Within HSE, B on Mg's site next to Li on Mg's site in MgO (Fm-3m) (charge +1, spin 1/2, about Cs symmetry, nucleus: Mg with 6 O at 2.04 to 2.14 Å, 2.14 Å from the atom with the most spin, mean of 2 alike) (remark: HSE06, which gave the structure, may spread the hole too far; the isotropic part lacks core polarization) is found to have a ²⁵Mg Fermi contact term a$_{iso}$ of 2.21 MHz and a b(²⁵Mg) = (A∥ − a)/2 of -0.23 MHz.

Within transition-state theory on HSE06-D3(BJ) on r2SCAN+rVV10 geometries, one Ne atom on free-standing monolayer 1H-WS2 with a vacancy of one W and three of its S neighbours (cut from the upper face) (remark: not checked against measurements; the defect has reconstructed, with an atom moved to another site; rough, by a factor of ten or more; no tunnelling) is found to have a log10 k (through-sheet barrier-crossing rate k in s⁻¹ per opening, from gas at 1 bar, 25 °C) of -40.4 and a log10 k (through-sheet barrier-crossing rate k in s⁻¹ per opening, from gas at 1 bar, 400 °C) of -14.4.

Within ωB97X-D3(BJ), the InCl$_{3}$···GeH$_{3}$ pre-reaction complex for gas-phase abstraction leading to InCl$_{2}$ + GeH$_{3}$Cl (calculated as a doublet) is found to have an In–Cl distance (bond broken in the reaction) of 2.31 Å, a Mayer bond order of the reaction's scissile In–Cl bond of 0.99, a d(Ge–Cl) for the bond formed by the reaction of 3.84 Å and a Mayer bond order of the Ge–Cl bond formed in the reaction of 0.03.

Within HSE, a Si dangling bond (backed by two Si and one Ge, a centre of the Pb family) with added S near the interface of SiO$_{2}$ on Si$_{0.75}$Ge$_{0.25}$(001) with the in-plane lattice parameter of the Si$_{0.75}$Ge$_{0.25}$ fixed to that of Si (at a depth of 0.9 Å in the Si$_{0.75}$Ge$_{0.25}$ from interface 1) (remark: one site in one model; a lower structure may be missing; this method missed its lab check) is found to have a defect transition level (0/-1) above E$_{V}$ of Si$_{0.75}$Ge$_{0.25}$ of 0.15 eV.

Within r2SCAN+rVV10, a surface O atom (bonded to 2 Zn, and to Si of the adsorbate; 0.2 Å above the adsorbate-free surface's top heavy atom) beside reacted SiH2I2 (split into H2ISi (on O and Zn) and I (on Zn)) on bare wurtzite ZnO(10-10) (coverage 0.75 per nm²) (remark: other products may be lower) is found to have a shortest O–Zn bond of 2.01 Å, a largest bonded O–Zn distance of 2.02 Å and a bond length between surface O and adsorbate Si of 1.61 Å.

The band of the Ge-Cl stretch of Cl bonded to Ge (one mode per cell) at the reacting site after the step MoO2Cl2 → MoO2Cl* + Cl* on bare Ge(100), with buckled dimers (p(2×2)) (1.3 nm² cell) was studied in rev-vdW-DF2 (remark: the product may have lower forms), where its mean internuclear distance r of the bonds taking part in the stretch equals 2.219 Å.

aqueous acid attack by H$_{3}$O⁺ on cluster-modeled GaN (Ga(OH)F(H$_{2}$O)-NHGa(OH)$_{2}$(H$_{2}$O)) with hydrolytic Ga-N bond rupture (3 extra explicit H2O, [etchant] = 1 M, hydrolysis pathway) was studied in ωB97M-V/C-PCM//B3LYP-D4 (remark: this method missed its lab check; includes the metal's uptake of water; the metal may hold too few waters; forms with a further bridge, which can be much lower, were left out), where its free energy of the pre-reaction complex with respect to the isolated reactants at 25 °C equals -31.7 kJ/mol, its Gibbs free energy of the TS relative to separated reactants, Ga-N cleavage with H transfer, at 25 °C equals 32.5 kJ/mol and its product-complex free energy at 25 °C, referenced to the free reactants equals -33.4 kJ/mol.

Within PBEsol + Kubo-Greenwood, randomly placed Ti atoms on Ir sites in Ir (Fm-3m) (5.8 per 100 lattice sites, atoms at rest, averaged over directions) (remark: spin-orbit coupling, which is left out, would probably raise it) is found to have a residual resistivity ρ$_{0}$ of 18.5 micro-ohm cm and a specific residual resistivity of the defects ρ$_{0}$/c of 3.2 μΩ cm per % of sites.

The $\mathrm{Al_{Y}}$-$\mathrm{N_{O}}$ associate in bixbyite Y$_{2}$O$_{3}$ (lowest formation energy configuration for each q) was studied in r²SCAN (remark: not checked against measurements), where its relaxation volume in charge state -1 with the Fermi level at the valence band maximum equals -9.9 Å3, its ΔV$_{rel}$ (q = -1, E$_{F}$ = E$_{C}$) equals -14.2 Å3, its (dE_f/dε_∥)_min over orientations, (001) biaxial strain, tension positive, q = -1, E$_{F}$ = E$_{VBM}$ equals 57 meV/%, its max. slope of formation energy vs. (001) biaxial tensile strain across orientational variants of the defect, q = -1, E$_{F}$ = VBM equals 109 meV/%, its strain sensitivity of the defect formation energy under [110] uniaxial tensile stress, signed minimum over orientations (q = -1, Fermi level at VBM) equals 2 meV/% and its max. dE_f/dε over orientations (uniaxial stress ∥ [110], tensile ε > 0, q = -1, E$_{F}$ = E$_{VBM}$) equals 49 meV/%.

Within HISS, Si on Hf's site near the interface of monoclinic HfO2(001) on amorphous SiO2 (in monoclinic HfO$_{2}$, 0.4 Å from interface 2, at a 7-O coordinated site) (remark: one site in one model; includes a wider rearrangement of the stack; involves a charge at which the stack's own anions bond to each other; the same calculation in HSE06 missed its lab check) is found to have an effective U for charge state +1 of -0.64 eV.

loss of one Br atom from adsorbed SiBrI to the surface, forming SiI* and Br*, on Si-terminated Mo$_{5}$Si$_{3}$(110) was studied in harmonic transition-state theory on rev-vdW-DF2 (remark: this method missed its lab check on barriers), where its log10 k$_{f}$(200 °C) in s⁻¹ equals 6.4, its log10 k$_{f}$(300 °C) in s⁻¹ equals 7.5, its log10 k$_{f}$(400 °C) in s⁻¹ equals 8.3 and its log10 k$_{b}$ (s⁻¹ per site, unit coverages) at 300 °C equals 3.4.

Within r2SCAN+rVV10, one Kr atom in organosilicate glass (SiCOH) with one methyl group to each Si (modelled as Si22C22O33H66) (at one cell's bottleneck, centred 1.68 Å from the nearest atom of the undisturbed glass, closest contact Kr to H 2.78 Å, at the transition state) (remark: the glass is a bond-switching model; what the saddle joins is unconfirmed; the top is approximate, as no saddle converged) is found to have a net Bader charge of the krypton atom of 0.01 e, a maximum host-atom displacement of 1.93 Å and a distortion energy of the glass matrix of 0.41 eV.

Within BEEF-vdW on rescaled rev-vdW-DF2 geometries, In_Mo defect at a depth of 2.3 Å in Mo/Si-terminated tetragonal MoSi$_{2}$(110) (remark: the same calculation in rev-vdW-DF2 missed its lab check on pure metals) is found to have a ΔE for host + InH$_{3}$(g) → host with In in place of one Mo + 3/2 H$_{2}$(g) + Mo(s) of 2.58 eV and a segregation energy ΔE$_{seg}$ referenced to a like site 4.6 Å beneath the surface (negative values favour this site) of -0.67 eV.

Interstitial N paired with Cl sitting off-centre in the Ru vacancy in Ru (No. 194) (96 atoms in the defect-free supercell) was studied in PBEsol on rescaled r2SCAN geometries (remark: not checked against measurements; may include binding to the vacancy beside Cl; the interaction reaches far, so further shells and periodic images may matter; only an order of magnitude, with no vibrational entropy), where its log₁₀ K$_{eq}$ for the pairing reaction X + Y ⇌ XY at 100 °C (dilute limit, concentrations normalized per host atom) equals 14.5 and its log₁₀ K$_{eq}$ for the pairing reaction X + Y ⇌ XY at 400 °C (dilute limit, concentrations normalized per host atom) equals 8.3.

a single Nb adatom at a type-A step edge (square microfacet) of Pd(111) was studied in GGA-PBEsol (remark: the adatom is metastable, as it's lower once it enters or rearranges the surface), where its minimum Pd distance at the step's foot equals 2.40 Å, its adatom Bader charge at the step's foot equals 1.29 e and its absolute Hirshfeld spin magnetic moment at the base of the step equals 0.00 Bohr magnetons.

One impact of a neutral 5 eV O atom on clean (100) surface of TiN (0° (normal) incidence, 1.08 Å from N at the surface top and 1.12 Å from Ti 0.2 Å below the top, 0 K, depth below the topmost host atom, negative for positions above it) was studied in r2SCAN molecular dynamics (remark: one trajectory, not a mean), where its r(projectile–nearest atom) at t = 1.1 fs equals 3.01 Å, its r(projectile–nearest atom) at t = 8.7 fs equals 2.46 Å, its r(projectile–nearest atom) at t = 15.5 fs equals 1.97 Å, its r(projectile–nearest atom) at t = 23.1 fs equals 1.38 Å, its r(projectile–nearest atom) at t = 24.1 fs equals 1.36 Å and its r(projectile–nearest atom) at t = 34.8 fs equals 1.85 Å.